r2SCAN predicts that the (0001) surface of Ba8Ta7O24 (P-3m1) has a specific surface energy of 0.69 J/m2.

r2SCAN gives the (310) surface plane of HgSc₁₆Ge₇Se₃₂ (No. 215) a specific surface energy of 0.50 J/m2.

r2SCAN predicts that the (001) surface plane of Nb₃Mo (No. 123) has a specific surface energy of 2.73 J/m2.

r2SCAN gives the (001) surface plane of Zr₅NiSb₉ (No. 85) (no spin) a specific surface energy of 0.75 J/m2.